{"formula": "the gas-phase dissociative electron attachment e⁻ + SiF3O → SiF3 + O⁻", "xc": "PBE0-D3(BJ)//ωB97X-D3(BJ)", "remark": "not checked against measurements", "thermochemical threshold at 0 K [eV]": 3.44}
{"formula": "dissociative (e,2e) reaction of gas-phase HfH yielding Hf⁺ and atomic H", "xc": "r²SCAN-D4//ωB97X-D3(BJ)", "remark": "not checked against measurements; includes a large, rough spin-orbit shift; an atom's spin-orbit lowering may be too small", "thermochemical threshold at 0 K [eV]": 9.35}
{"formula": "appearance of I⁺ from gaseous SiBrI3 under electron impact (co-products: SiBrI2 + 2 e⁻)", "xc": "ωB97M-V//ωB97X-D3(BJ)", "remark": "not checked against measurements", "thermochemical threshold at 0 K [eV]": 13.15}
{"formula": "the gas-phase dissociative ionization e⁻ + MoCl3(NCMe) → MoCl2(NCMe) + Cl⁺ + 2 e⁻", "case": "NCMe: acetonitrile", "xc": "PBE0-D3(BJ)//ωB97X-D3(BJ)", "remark": "not checked against measurements", "thermochemical threshold at 0 K [eV]": 15.94}